- monoclinic Fe3 Ni3 S3 Se5 (Pm): r2SCAN meta-GGA formation energy from the elements -0.4 eV per atom
- tetragonal B1 F1 O1 (I4mm): r2SCAN0 calculated direct gap Eg^dir 10.10 eV, mass per unit volume 0.47 g/cm^3, decomposition energy ΔEd (compound minus competing phases) 49 meV per atom
- tetragonal As2 Hf1 Lu1 (P-4m2), NSP calculation: r2SCAN meta-GGA mass per unit volume 7.27 g/cm^3, cohesive energy 4.91 eV per atom, D(EF) 0.58 per eV per atom
- Cs2PtO3 (Immm): r2SCAN meta-GGA calculated band gap 0.0 eV
- trigonal Ac1 Ba3 Ce1 O6 (P3m1): HSE06 hybrid DFT calculated band gap 1.3 eV
- orthorhombic Co1 K2 S2 (Ibam): HSE06 hybrid DFT calculated band gap 3.7 eV
- KLi(NO3)2 (R-3): r2SCAN+rVV10 volume 12 A^3/atom
- orthorhombic Bi1 Ca2 O4 (Pbam): r2SCAN meta-GGA calculated band gap 0.0 eV
- orthorhombic Al1 As1 O4 (Cmmm): r2SCAN meta-GGA magnetic moment per atom 0.0 μ_B/atom
- tetragonal Ge1 Pt2 Ta4 W1 (I4/mcm): r2SCAN meta-GGA shear modulus G 78 GPa, Young modulus 211 GPa
- orthorhombic Fe1 Li2 O4 V1 (Imm2): HSE06 hybrid DFT maximum local magnetic moment 3.98 μB, saturation magnetic polarisation Js 0.00 T, energy change from FM to the most stable non-FM ordering -110 meV per magnetic atom
- Li7CuFe2O10 (C2/m): r2SCAN+U calculated band gap 1.0 eV